DFT results

WMoGe4 in P4/mmm, (110) surface, 4.7 Å film by HSE (remark: doubtful: it includes the strain energy of another functional's geometry) → E$_{surf}$ 1.86 J/m²
tetragonal Pb$_{2}$CsF$_{5}$(100) surface in I4/mmm, 4.7 Å thick layer by GGA-PBEsol (remark: doubtful: the cells may differ in a second way, such as a distortion that only some of them made, so their differences needn't come from the stated change) → E$_{surf}$ 0.11 J/m²
rhombohedral HgCd$_{4}$Se$_{2}$Te$_{3}$(010) surface in R3m, 4.5 Å thick layer by GGA-PBEsol → E$_{surf}$ 0.21 J/m²
tetragonal GaZnPdRh(110) surface in P4mm, 12.9 Å thick layer by GGA-PBEsol → E$_{surf}$ 1.44 J/m²